Calculated properties

According to PBEsol on HSE06 geometries, the $\mathrm{Cu_{Zn}}$-$\mathrm{Li_{Zn}}$ associate in B4 zinc oxide (charge 0, spin 1, about Cs symmetry, nucleus: Cu with 4 O at 1.85 to 1.92 Å, part of the defect and with the most spin) (remark: transition-metal guests' couplings missed their lab check; the orbital term is left out, and may be large) has an axial hyperfine parameter b of copper-63 (A∥ = a$_{iso}$ + 2b) of -37.2 MHz.

According to r²SCAN on HSE06 geometries, the $\mathrm{La_{Hf}}$-$\mathrm{Cu_{i}}$ associate in m-hafnia (charge +1, spin 1/2, about C1 symmetry, nucleus: Cu with 4 O at 1.91 to 1.92 Å and 2 Hf at 2.56 Å, part of the defect and with the most spin) (remark: transition-metal guests' couplings missed their lab check; the orbital term is left out, and may be large) has an axial hyperfine parameter b of copper-63 (A∥ = a$_{iso}$ + 2b) of -223 MHz.

According to DD-PBE0 on HSE06 geometries, the $\mathrm{Ga_{Al}}$-$\mathrm{Cu_{i}}$ associate in α-aluminum oxide (charge +3, spin 1, about C1 symmetry, nucleus: Cu with 6 O at 1.90 to 1.92 Å and 1 Al at 2.28 Å, part of the defect and with the most spin) (remark: transition-metal guests' couplings missed their lab check; the orbital term is left out, and may be large) has an axial hyperfine parameter b of copper-63 (A∥ = a$_{iso}$ + 2b) of -8.82 MHz.